Calculated properties

| Compound | Space group | Case | Method | Remark | Result |
|---|---|---|---|---|---|
| In5Pt2Sc4 | P2/m, no. 10 | - | Meep, on r2SCAN | - | wire-grid extinction ratio at 365 nm 29.6 dB; wire-grid transmittance at 365 nm 66 % |
| Ac3Bi2Te | Immm | - | PBEsol | - | density 8.88 g/cm³; energy above competing phases -2 meV/atom; states at Fermi level 0.34 per eV per atom |
| Pd16B3 | C2/c, no. 15 | - | r2SCAN | - | formation energy -0.2 eV/atom |
| In4AuNi | P4/mmm, no. 123 | - | r2SCAN | - | volume 21 Å³/atom |
| BaLi2GeTe4 | I-42m, no. 121 | - | an independent-particle absorption spectrum (r2SCAN, shifted to HSE06's gap) | - | calculated height of the onset of absorption above the band gap 1.21 eV; birefringence at 589 nm 0.087; refractive index at 589 nm 2.91 |
| Pd12HfLa3 | P4/mmm, no. 123 | - | the Boltzmann equation for a metal (on r2SCAN's electron-phonon coupling, with PBEsol's spin-orbit correction) | - | mean free path of electrons at 300 K in r2SCAN, with any correction for spin-orbit coupling 24.4 nm; phonon-limited resistivity at 300 K in r2SCAN, with any correction for spin-orbit coupling 11.03 μΩ cm; resistivity at 300 K of a square wire 8 nm wide in r2SCAN, with any correction for spin-orbit coupling 19.2 μΩ cm; Drude lifetime of the electrons at 300 K in r2SCAN, with any correction for spin-orbit coupling 32.2 fs; ratio of the highest to the lowest resistivity by direction 1.11; phonon-limited resistivity at 300 K along the best direction 10.67 μΩ cm |
| BiSe2 | C2/m | - | HSE06+D3 | - | volume 26 Å³/atom |
| Ti4AlN3 | P63/mmc, no. 194 | - | r2SCAN | - | spin polarisation of the current, negative for the minority spin 0.00 %; lowest plasma frequency of any direction 1.67 eV; highest plasma frequency of any direction 1.79 eV; resistivity times mean free path 53.7 10⁻¹⁶ Ω m²; resistivity times mean free path, along the best axis 50.9 10⁻¹⁶ Ω m²; resistivity times mean free path, along the worst axis 55.2 10⁻¹⁶ Ω m² |
| Mg2Mn3Al | P63/mmc | - | r2SCAN | - | bulk modulus 62 GPa |
| NiAs-type BeTe | P63/mmc | - | r2SCAN+rVV10 | - | width of the hyperbolic range of photon energy 0.00 eV; chroma C* 15; lightness L* 79; redness a* -10; yellowness b* 10; least plasma energy over polarisations 2.16 eV |
| Tl3TaO4 | Imm2 | (011) surface | r2SCAN | perhaps lowered by a distortion | surface energy 0.4 J/m2 |
| InCoHf2 | C2/m, no. 12 | - | r2SCAN | - | bulk modulus 113 GPa |
| Hf2InN | P63/mmc | - | Boltzmann equation in r2SCAN | without scattering by electrons; metallic, and in good metals electrons carry most of the heat; the lattice part leaves out scattering by electrons, so may be too high | electronic thermal conductivity by Wiedemann Franz at 300 K (r2SCAN) 31.00 W/(m K); ratio of the best direction's lattice thermal conductivity to the worst's at 300 K by the Boltzmann equation in r2SCAN 1.90; lattice thermal conductivity in its worst direction at 300 K by the Boltzmann equation in r2SCAN 11.40 W/(m K); mean lattice thermal conductivity in r2SCAN at 300 K 18.3 W/(m K) |
| Hf2Sc3Sb3 (10-10) surface | P63/mcm, no. 193 | - | r2SCAN+rVV10 | - | surface energy 1.4 J/m2 |
| Chevrel-phase YMo6S8 | R-3 | (21-31) surface | r2SCAN | perhaps lowered by a distortion | surface energy 0.7 J/m2 |
| Ruddlesden-Popper Ba2SnO4 | I4/mmm | - | Boltzmann equation in the hybrid HSE06 | - | share of the lattice thermal conductivity that is tunnelling between modes at 300 K by the Boltzmann equation in HSE06 4.15 %; ratio of the best direction's lattice thermal conductivity to the worst's at 300 K by the Boltzmann equation in HSE06 1.36; lattice thermal conductivity in its worst direction at 300 K by the Boltzmann equation in HSE06 4.30 W/(m K); mean width of the phonons, as a share of their frequency, at 300 K by the Boltzmann equation in HSE06 2.58 %; mean lattice thermal conductivity in HSE06 at 300 K 5.32 W/(m K) |